Simulation summary

At the r2SCAN meta-GGA level, Hf3PtC in Cmcm shows a theoretical density of 14.51 g/cm^3, an energy relative to the most stable decomposition products of -23 meV per atom, a cohesion energy of 7.46 eV/atom and a N(E_F) of 0.47 per eV per atom.
According to r2SCAN+rVV10, CsAg(NO3)2 in C2/m has a theoretical density of 4.06 g/cm^3, an energy relative to the most stable decomposition products of -2 meV per atom and a cohesion energy of 3.80 eV/atom.
At the r2SCAN meta-GGA level, CuZn2GaTe4 in I-42m shows a theoretical density of 5.75 g/cm^3, an energy relative to the most stable decomposition products of 5 meV per atom and a cohesion energy of 2.80 eV/atom.
At the r2SCAN+U level, Cs2CoSiO4 in Cmc21 shows a theoretical density of 4.66 g/cm^3 and an energy relative to the most stable decomposition products of -28 meV per atom.